* Ba2HgAs2 (Cmc2_1): r²SCAN directionally averaged hole effective mass (harmonic mean) 0.246 m₀